DFT results

Compound	Method	Total energy change from the initial state [eV]
Si: the Si(001) surface with 1 As, 2 Cl and 2 H added, structure 82c2bc	PBEsol	-0.27